Calculated properties

formula; symmetry; system; functional; remark; magnetization M [μB/atom]
intermetallic Ti4IrCo; #123; [100]–[001] shear strain: +1.2%; AM05+SOC; doubtful: the run may have ended in a false, metastable or unconverged electronic or spin state; 0.01
WCr2PtC; P4/mmm; +0.5% biaxial strain in the (001) plane; AM05; -; 0.00